Computed values

compound; system; functional; remark; result
H/Ge(100)-(2×1) (1 ML, one H per dimer atom); "Ru atom (in HO3Ru; bonded to 3 O, and to 2 Ge of the surface) of reacted RuO4 (split into GeHO3Ru (with GeH from the slab, on Ge) and O (on Ge)), adsorbed at an areal density of 0.78/nm²"; PBEsol ΔSCF on r²SCAN+rVV10 geometries; "its lab check passed, but had no case like this; its calibration, in a metal, may not carry over; other products may be lower; less sure, as electrons probably drifted into a level that the hole pulls down; less sure for a transition metal in a compound"; binding energy E_b of the ruthenium 3d5/2 level with respect to the vacuum level of the surface without adsorbates (calibrated to one measured line) 286.49 eV
pristine Ru(0001); "surface Ru atom (bonded to H and 9 Ru; level with the adsorbate-free surface's top heavy atom) beside intact adsorbed SiH2(NHtBu)2, adsorbed at an areal density of 0.63/nm²"; RPBE ΔSCF on r²SCAN+rVV10 geometries; "its lab check passed, but had no case like this; at best metastable, as a reacted form is lower"; "Ru 3d5/2 core-level binding energy (CLBE, Fermi-level reference, aligned to one measured peak) 279.66 eV; Ru 3d5/2 binding energy shift relative to the substrate peak -0.33 eV"
clean cubic TaN(100) in a distorted geometry; Ru atom (bonded to 4 O, and to N of the surface) of intact adsorbed RuO4, adsorbed at an areal density of 0.65/nm²; r²SCAN ΔSCF on r²SCAN+rVV10 geometries; "its lab check passed, but had no case like this; the thin slab distorts; the surface is metastable, as it has a lower form; partly dissociated, with a bond stretched by over 18%; may be in another magnetic state; the slab is probably too thin, so it may be 0.4 eV off; its calibration, in a metal, may not carry over; a bond of the surface opens; less sure for a transition metal in a compound"; Ru 3d5/2 core-level binding energy (CLBE, Fermi-level reference, aligned to one measured peak) 279.59 eV
silanol-terminated SiO2 (α-cristobalite, (101) face) with 4.9 single ≡Si–OH sites per nm²; "Ru atom (in HORu; bonded to O, and to 2 O of the surface) of the adsorbed product of the step O-Ru(EtCp)* + H2O + H2O → O-Ru(OH)* + EtCpH + H2O (earlier: Ru(EtCp)(dmpd) binds at O-H and loses dmpd as Hdmpd; dmpd = 2,4-dimethylpentadienyl), adsorbed at an areal density of 0.61/nm²"; PBEsol ΔSCF on r²SCAN+rVV10 geometries; "its lab check passed, but had no case like this; its calibration, in a metal, may not carry over; the product may have lower forms; less sure, as electrons probably drifted into a level that the hole pulls down; about the mean of a spin-split line; functionals disagree widely; less sure for a transition metal in a compound"; binding energy E_b of the ruthenium 3d5/2 level with respect to the vacuum level of the surface without adsorbates (calibrated to one measured line) 288.38 eV
clean RuAl(110) surface; "surface Ru atom (bonded to 6 Al and 4 Ru, and to C and Co of the adsorbate; level with the adsorbate-free surface's top heavy atom) beside intact adsorbed dicobalt hexacarbonyl tert-butylacetylene, adsorbed at an areal density of 1.00/nm²"; RPBE ΔSCF on r²SCAN+rVV10 geometries; "its lab check passed, but had no case like this; partly dissociated, with a bond stretched by over 18%; its calibration, in a metal, may not carry over; at best metastable, as a reacted form is lower"; Ru 3d5/2 core-level binding energy (CLBE, Fermi-level reference, aligned to one measured peak) 279.00 eV
pristine Cu(111); Ru atom (bonded to 5 C, and to 2 Cu of the surface) of intact adsorbed tricarbonyl(1,3-cyclohexadiene)ruthenium, adsorbed at an areal density of 1.14/nm²; r²SCAN ΔSCF on r²SCAN+rVV10 geometries; "its lab check passed, but had no case like this; partly dissociated, with a bond stretched by over 18%; its calibration, in a metal, may not carry over; at best metastable, as a reacted form is lower; less sure for a transition metal in a compound"; Ru 3d5/2 core-level binding energy (CLBE, Fermi-level reference, aligned to one measured peak) 280.33 eV